r2SCAN+rVV10 predicts that an antiparallel bilayer of H-WTe2 on PtS2 in AbC AcA stacking (anion positions in capital letters, lowest plane first, strained to remove the lattice mismatch) (remark: not checked against measurements) has an interlayer spacing d (between the facing atomic planes) of 3.154 Å, an electrostatic potential difference (vacuum above minus vacuum below) of 415.2 mV, a rigid-layer shear mode frequency of 18.5 cm^-1, an out-of-plane rigid-layer mode frequency of 25.5 cm^-1 and an electron transfer from the bottom layer to the top layer of -13.22 ×10¹² cm⁻². rev-vdW-DF2 predicts that Cl transfer to the surface (SiH3Cl* → SiH3* + Cl*) on the Si-terminated TaSi2(10-12) slab with a preadsorbed I layer of 6.5 atoms nm⁻² (A = 1.53 nm²) (remark: not checked against measurements; the surface itself rearranges; an adsorbed state may be short-lived; the layer rearranges into a higher form than its reference, and a lower one may exist; the search may have missed a lower arrangement of the layer) has an energy of reaction with all species adsorbed separately of 1.01 eV. DFT-r2SCAN gives an O atom (neighbours Ga at 1.95 Å (which has 4 O), Zn at 2.09 Å (5 O), In at 2.20 Å (5 O), In at 2.23 Å (6 O); 2.53 Å from the defect) at an O vacancy holding one H (charge +1; as H on metal; the missing O was bonded to 1 In, 1 Ga and 1 Zn; nearest metals Ga at 1.8 Å, In at 2.1 Å, Zn at 2.3 Å, Ga at 3.1 Å and In at 3.7 Å) in amorphous indium gallium zinc oxide with an atomic ratio of In:Ga:Zn = 3:2:1 (remark: such values missed their lab check; a learned potential made the glass) a C_Q(¹⁷O) of 2.65 MHz and a quadrupole asymmetry parameter η of 0.57. DFT-HSE06 predicts that the F_O defect in melt-quenched amorphous InGaZnO4 (quench rate: 270 K/ps) (O site, originally CN = 4 with r(Zn–O) = 1.87, 1.98 Å and r(In–O) = 2.08, 2.22 Å) (remark: a learned potential made the glass; not checked against measurements; one site in one model) has a reaction energy for filling the oxygen vacancy with ½F2 (charge state 0 → +1, Fermi level at the CBM, negative if favorable) of -4.84 eV and a reaction energy for filling the oxygen vacancy with ½F2 (charge state +2 → +1, Fermi level at the CBM, negative if favorable) of -5.54 eV. DD-PBE0 on HSE06 geometries gives a vacancy–Nb defect pair (V_O–Nb_Zr) in m-ZrO2 (charge +2, spin 1/2, on the O site with 3 Zr at a mean 2.09 Å, about C1 symmetry, nucleus: Zr with 7 O at 2.05 to 2.28 Å, 3.4 Å from the atom with the most spin) (remark: hardly checked against measurements for such a metal; the isotropic part lacks core polarization) an axial hyperfine parameter b of ⁹¹Zr (defined by A∥ = a + 2b) of -0.91 MHz. DFT-HSE06 predicts that an O atom (bonded to 2 Si at 1.64 to 1.65 Å with an angle of 142°; 2.0 Å from the defect's centre; at the Si/SiO2 interface at the channel's upper face) at a Si dangling bond (backed by two Si and one O) with added F (charge 0; 0.2 Å into the amorphous SiO2 from the Si/SiO2 interface at the channel's upper face) in a stack of HfO2/nitrided SiO2 bilayer on a (001)-oriented silicon substrate (remark: one small model of the interface) has a ground-state intrinsic atomic orbital charge q_IAO of O of -0.89 e. HSE06 ΔSCF on r2SCAN+rVV10 geometries predicts that a C atom (in C12H29N3Ta; bonded to 2 H, N and C; 2.4 Å above the adsorbate-free surface's top heavy atom; one of 3 alike) of the adsorbed product of the step O-H* + Ta(NtBu)(NEt2)3 → O-Ta(NtBu)(NEt2)2* + HNEt2 on hydroxylated hexagonal La2O3(0001), with 10.0 OH per nm² (coverage 0.83 per nm²) (remark: not checked against measurements; one of several forms of this termination; the surface is metastable, as it has a lower form; the product may have lower forms; a little less sure, as it converged slowly) has a core-level C 1s binding-energy shift (relative to C bonded to 2 H, N and C in gaseous Ta(NtBu)(NEt2)3, a mean over 6 such atoms) of -1.38 eV. DFT-PBEsol predicts that polar orthorhombic (Pca21) Hf0.5Zr0.5O2 with Na on 6.25% of the cation sites and compensating vacancies on 4.69% of the O sites (stress-free, one quasi-random Hf15Zr15Na2O61 cell) (remark: linear only in small fields) has a mean static dielectric constant at fixed strain of 27.0, a static dielectric constant for E ∥ a (long axis), clamped cell of 22.0, a static dielectric tensor component ε_22 at constant strain of 25.4 and a clamped static relative permittivity along the polar axis c of 33.5. r2SCAN+rVV10 on rev-vdW-DF2 geometries predicts that an ordered monolayer of the carboxylic acid C8H8O2 (R-COOH → RCOO* + ½ H2, R = benzyl) on bare Au(111) (remark: not checked against measurements; without the herringbone reconstruction; a small difference, which magnifies errors) has a reaction energy ΔE_r per molecule inserted into the monolayer (from 3.43 to 3.92 molecules/nm², negative if downhill) of -0.1 eV and a reaction energy ΔE_r per molecule inserted into the monolayer (from 3.92 to 4.58 molecules/nm², negative if downhill) of 0.5 eV. DFT-r2SCAN predicts that Zn_i at the As-terminated core of the Lomer dislocation in GaAs (space group F-43m) (Burgers vector 1/2⟨110⟩, line along ⟨110⟩, glide plane (001), core structure: 5/7 ring, one defect per 16.0 Å of line) (remark: this method missed its lab check in Si; may be much too strong, as the cell's other dislocations add to the shear; the clean dislocation would itself be charged; the crystal between the cell's cores is strongly sheared) has a dislocation binding energy (positive = attractive), E_F at 47% of the gap above the VBM, charge 0 at the core and +2 in the bulk of 1.21 eV. binary-encounter-Bethe (BEB) theory on G0W0 levels//ωB97X-D3(BJ) gives gaseous PbH3 (name: lead trihydride) (remark: not checked against measurements; too low, as an outer core shell is left out) a ⟨σ_ion v⟩ for Maxwellian electrons at kT_e = 2 eV of 4.2e-16 m³/s, a ⟨σ_ion v⟩ for Maxwellian electrons at kT_e = 3 eV of 2.7e-15 m³/s, a ⟨σ_ion v⟩ for Maxwellian electrons at kT_e = 5 eV of 1.4e-14 m³/s and a ⟨σ_ion v⟩ for Maxwellian electrons at kT_e = 10 eV of 5.8e-14 m³/s. RPBE//rev-vdW-DF2 gives the reaction TiCpCl3* → Ti(cyclo[CCHCHCHCH])Cl3* + H* on Si-terminated C54-TiSi2(111) precovered with 13.9 H per nm² (A = 1.36 nm²) (remark: the surface itself rearranges; the layer rearranges into a higher form than its reference, and a lower one may exist; may include a further rebuilding of the surface; no saddle was found on the path; the reactant is unbound in this method, so this means little) an E_a along the proposed path (from the adsorbed reactant) of 1.78 eV. collision-limit rate theory on ωB97M-V//ωB97X-D3(BJ) gives the gas-phase protolysis YCl3 + H2O2 → Y(OOH)Cl2 + HCl (remark: this method missed its lab check on rates; no saddle was found, and the real rate may be far lower) a base-10 logarithm of an upper bound on the probability of reaction per collision (100 °C, high-pressure limit) of -0.8, a base-10 logarithm of an upper bound on the probability of reaction per collision (200 °C, high-pressure limit) of -0.7, a base-10 logarithm of an upper bound on the probability of reaction per collision (300 °C, high-pressure limit) of -0.7 and a base-10 logarithm of an upper bound on the probability of reaction per collision (400 °C, high-pressure limit) of -0.6. DFT-r2SCAN gives an excess argon atom in a-TiSi (single model, ground-state site, Ti neighbours (2.63, 3.04, 3.14, 3.18, 3.26 Å)) (remark: a most stable site has a host atom moved to another place, and a lower one may have been missed; a learned potential made the glass) a partial charge on argon from Bader analysis of -0.16 e, a rough estimate of the partial volume of argon of 26.7 Å^3 and a largest displacement magnitude among host atoms (on Si) of 2.47 Å. r2SCAN+rVV10 on rescaled PBEsol geometries gives a kink in a densely packed, square-faceted step of type A on the (111) facet of Co (space group Fm-3m) (modeled as a stepped and kinked (659) surface, not reconstructed, inter-kink distance = 8.6 Å, terrace width = 8.1 Å) (remark: this method missed its lab check) a kink energy of 203 meV, an estimated mean separation of thermally excited kinks (25 °C, independent-kink approximation) of 330 nm, an estimated mean separation of thermally excited kinks (200 °C, independent-kink approximation) of 18 nm and an estimated mean separation of thermally excited kinks (400 °C, independent-kink approximation) of 4.3 nm. r2SCAN+rVV10 gives the etch step *SnF2 + HCl(g) → *SnF2-Cl + H (on 1 O) (HCl splitting its H-Cl bond) on fluorinated rutile SnO2(110), with 4.7 terminal F and 4.7 bridging F per nm² (at a site with one Sn that starts bonded to O at 2.02, O at 2.02, O at 2.03, O at 2.03, F at 2.08 and F at 2.08 Å, 1.29 nm² cell) (remark: sensitive to the slab's thickness; charges from the smooth valence density) a q_Bader(TS) summed over the atoms from the gas of 0.13 e and an overall Bader (AIM) charge on the atoms of gas-phase origin with the products adsorbed on the surface of 0.23 e. LAK on r2SCAN geometries gives an O atom (bonded to 3 Ga; to 2 Ga and 1 Zn without the defect; 3.74 Å from the defect) at an O vacancy (charge +2; the missing O was bonded to 2 Ga and 1 Zn; nearest metals Ga at 2.3 Å, Ga at 2.5 Å, Ga at 2.6 Å, Zn at 3.1 Å and Ga at 3.4 Å) in amorphous Ga-Zn oxide (Ga:Zn = 2:1) (remark: such values missed their lab check; a learned potential made the glass) a C_Q(¹⁷O) of -4.70 MHz. rev-vdW-DF2 gives the band of the antisymmetric C-H stretch of CH3 bonded to N (the lower in wavenumber of 2 such; 6 modes per cell) at the reacting site after the step O-H* + HfCp(NMe2)3 → O-Hf(NMe2)3* + CpH on α-cristobalite SiO2(101) with 4.9 single silanols per nm² (1.6 nm² cell) (remark: not checked against measurements; the product may have lower forms) an I_IR per cell (E ⊥ surface) of 80 km/mol. DFT-HSE06 predicts that an N atom (bonded to 3 Si at 1.73 to 1.88 Å; 3.5 Å from the defect's centre; 3.7 Å into the amorphous Si3N4 from the interface at the metal face (0001) of Al0.25Ga0.75N) at an N vacancy (charge -1; 5.3 Å into the amorphous Si3N4 from the interface at the N face (000-1) of Al0.25Ga0.75N) in a stack of Al0.25Ga0.75N/Si3N4 heterostructure formed on the polar surfaces of Al0.25Ga0.75N (remark: one small model of the interface) has a ground-state intrinsic atomic orbital charge q_IAO of N of -1.09 e. PBEsol on r2SCAN geometries gives the recoil ejection of Mo from the surface of monolayer MoS2 with an areal density of 2.9 nm⁻² of Cl substituted on the S sublattice (outward kick perpendicular to the surface on the Mo atom (4 Mo-S plus 2 Mo-Cl surface bonds, 1.90 Å below the top atom), 1.40 nm² supercell at 0 K) (remark: not checked against measurements) an unrelaxed binding energy of Mo (cost of removal as a neutral atom, all atoms fixed) of 10.55 eV. RPBE on r2SCAN geometries gives W migration by the vacancy mechanism in IrSi (space group Pnma) (on Ir's site, paired with a vacancy of Ir, axes b < a < c) (remark: not checked against measurements; a lower path may be missing; activation energies built on it missed their lab check) an energy barrier for migration parallel to [010] of 2.99 eV, an upper bound on the migration barrier within the (100) plane of 2.99 eV, an upper bound on the migration barrier for three-dimensional diffusion of 3.20 eV and an energy of the highest solute–vacancy exchange transition state above the lowest-energy solute–vacancy pair of 2.99 eV. RPBE//rev-vdW-DF2 predicts that the dissociation of adsorbed CH3OH into adsorbed CH2OH and H on F-precovered Ir(211) (12.8 F atoms per nm²) (A = 1.09 nm²) has an energy barrier for the surface reaction from the adsorbed initial state of 0.90 eV, a reverse activation barrier from the separately adsorbed products of 0.35 eV and a TS energy shift, covered minus clean surface, gas-referenced of -0.42 eV. rev-vdW-DF2 predicts that the band of the Hf-O stretch of OH bonded to Hf (one mode per cell) at the reacting site after the step (O)2HfCl2* + H2O → (O)2HfCl(OH)* + HCl (earlier: HfCl4 binds at O-H and loses Cl as HCl, then the grafted group loses Cl as HCl to another O-H) on hydroxylated monoclinic HfO2(-111), with 2.3 terminal OH and 2.3 bridging OH per nm² (1.3 nm² cell) (remark: the product may have lower forms) has an average length of the stretching bonds of 2.045 Å. DFT-r2SCAN predicts that N_O with added H near the a-HfO2/a-In2O3 interface (depth in a-In2O3 = 5.5 Å, relative to interface 1) (remark: one site in one model; includes a wider rearrangement of the stack; an unsure charge correction; the passivant doesn't stay bonded at the defect; not checked against measurements) has a binding energy of H relative to interstitial H at 4.9 Å into the amorphous In2O3, positive for bound, E_F at the a-In2O3 VBM of 0.15 eV, a hydrogen binding energy with respect to interstitial H 4.9 Å into amorphous In2O3 (positive = bound), Fermi level in the middle of the amorphous In2O3 band gap of 0.15 eV and a hydrogen binding energy with respect to interstitial H 4.9 Å into amorphous In2O3 (positive = bound), Fermi level at the conduction-band minimum of amorphous In2O3 of 0.15 eV.